Crystal & Symmetry & System & Method & Surface energy per unit area [J/m²] \\
\hline
tetragonal YVAl6 & No. 107 & (100) face, 8.0 Å thick & PBEsol & 1.41 \\
Ta2NbN3 & P-62m & (10-10) surface, 4.5 Å film & PET-OMat-S (machine-learned potential) & 2.78 \\